Computed values

r2SCAN predicts that Cu2HgPbS3Se [Cc] has a formation energy per atom of -0.29 eV per atom.